[MGGAC] Ca2HgSn (Fm-3m): calculated energy band gap = 0.21 eV
[r²SCAN] CdO6TeTi (P312): volume = 12.4 Å³/atom
[TASK] Br4CuSr (I4/mcm): net spin moment = 0.17 μ_B/atom
[HSE] GaSe (Pnnm): calculated energy band gap = 1.82 eV [measured: GaSe (β): band gap 2.1 eV (single crystal)]
[rVV10] CSe2 (P42/mnm), +1.5% shear, axes [110] and [001]: E_strained − E_unstrained = 0.066 meV/atom, shearing stress (τ) = 0.048 GPa
[HSE] Ca2O8SnTi2 (C2/m): distance from titanium to the closest atom in its first coordination shell = 1.883 Å, maximum distance from Ti to its first-shell neighbors = 2.123 Å
[PET-MAD-S 1.6 (machine-learned potential)] Ag2Cd2La (I4/mmm): volume = 23.7 Å³/atom
[GGA-PBEsol] AgBiSr2 (Fm-3m): lowest zone-center optical phonon frequency (negative if imaginary) = 53.51 cm^-1